{"formula": "tetragonal Sr2NiRh4As3", "sg": "P-4m2", "xc": "r2SCAN", "ρλ product along the least favorable axis [×10⁻¹⁶ Ω m²]": 30.4, "current spin polarisation P [%]": 29}
{"formula": "Rb2AlBr5", "sg": "I4mm", "xc": "r²SCAN+rVV10", "Bader volume averaged over Rb sites [Å3]": 29.3, "Bader volume averaged over Al sites [Å3]": 5.4, "Bader volume averaged over Br sites [Å3]": 39.7}
{"formula": "monoclinic TiPdAu4", "sg": "C2/m", "xc": "r2SCAN", "DOS(E_F) [per eV per atom]": 0.44}
{"formula": "tetragonal YMg4S5", "sg": "I4/mmm", "xc": "r2SCAN", "first-neighbor distance r(Mg–S) [Å]": 2.57, "first-neighbor distance r(Y–S) [Å]": 2.65}